Calculated properties

1. monoclinic CuGaBr4 in C2/m, uniaxial [010] strain of +0.5%: PBE+D3(BJ) (remark: doubtful) lattice constant a 12.40 Å, average transverse strain -0.480 %
2. tetragonal Mn9PtNi2 in P4/mmm: PET-OMat-S (machine-learned potential) (remark: not the ground state) polycrystalline shear modulus in the Voigt-Reuss-Hill approximation 95.68 GPa, Hill-averaged Young's modulus 235.8 GPa, C11 229.0 GPa, C12 111.2 GPa, C13 105.1 GPa, C33 220.9 GPa
3. tetragonal CrOsO6 in P4/mbm: DFT (PBEsol) V/N 11.9 Å³/atom
4. monoclinic TiV3Co4Si4 in Pm: DFT (PBEsol) lattice constant a 5.929 Å, b-axis length 3.557 Å, lattice parameter c 6.773 Å, density ρ 6.379 g/cc, average nearest-neighbor distance 2.322 Å, ∠(a, c) of the conventional cell 90.37 °